Simulation summary

CsTi2F7 (P4/mmm) by r²SCAN+U -> heat of formation -3.59 eV per atom
YScH4 (P4/mmm) by r2SCAN meta-GGA -> heat of formation -0.76 eV per atom
monoclinic CaCoTe2O6 (P2_1/c) by r²SCAN+U -> heat of formation -1.69 eV per atom
tetragonal He2FeZrF6 (I4/mmm) by r²SCAN+U -> heat of formation -2.77 eV per atom
Na3Au(CO3)2 (C2/m) by r2SCAN meta-GGA -> heat of formation -1.52 eV per atom
tetragonal Fe-Ga compound Fe2Ga3 (P4/m) by r2SCAN meta-GGA -> heat of formation 0.04 eV per atom
tetragonal Hf5CuSb2 (hafnium copper antimonide) (I4/mcm) by r2SCAN meta-GGA -> heat of formation -0.45 eV per atom
rhombohedral Fe-Ga compound Fe4Ga (R-3m) by r2SCAN meta-GGA -> heat of formation -0.10 eV per atom
hexagonal NiFeC2N4 (P-6m2) by r²SCAN+rVV10 -> heat of formation 0.00 eV per atom
YNiB4 (I4/mmm) by r2SCAN meta-GGA -> heat of formation -0.63 eV per atom
tetragonal Rb2SiBrF5 (P4/nmm) by r²SCAN+rVV10 -> heat of formation -3.09 eV per atom
PdTe2 (P-3m1) by r2SCAN meta-GGA -> heat of formation -0.33 eV per atom [experiment: formation enthalpy -75.75 kJ/mol (298.15 K, solution calorimetry)]
orthorhombic VBeB2 (vanadium beryllium boride) (Cmcm) by r2SCAN meta-GGA -> heat of formation -0.54 eV per atom
tetragonal Cs4PbMnS4 (cesium lead manganese sulfide) (I-4) by DFT (PBE) -> heat of formation -0.83 eV per atom
hexagonal Cu2Na2SeS (P-6m2) by r2SCAN meta-GGA -> heat of formation -0.75 eV per atom
wurtz-stannite CdLi2SiS4 by HSE06 hybrid DFT -> heat of formation -1.10 eV per atom
hexagonal K-Ba-Cd-Tl compound KBaCd2Tl2 (P6_3/mmc) by r2SCAN meta-GGA -> heat of formation -0.27 eV per atom
monoclinic CsLaHf2S6 (cesium lanthanum hafnium sulfide) (C2/m) by r2SCAN meta-GGA -> heat of formation -1.97 eV per atom
hexagonal Lu-Pt-Sn compound Lu3Pt5Sn2 (P6_3/mmc) by r2SCAN meta-GGA -> heat of formation -1.04 eV per atom
trigonal Ta3UC2N2 (P-3m1) by r2SCAN meta-GGA -> heat of formation -1.04 eV per atom
tetragonal PbRb2Cl2F4 (I4/mmm) by r2SCAN meta-GGA -> heat of formation -2.27 eV per atom
9R-MnBaO3 (R-3m) by r²SCAN+U -> heat of formation -2.54 eV per atom
Tl2CdSnTe4 (I-42m) by DFT (PBEsol) -> heat of formation -0.26 eV per atom
Li4CaAs2 (R-3m) by r²SCAN+rVV10 -> heat of formation -0.99 eV per atom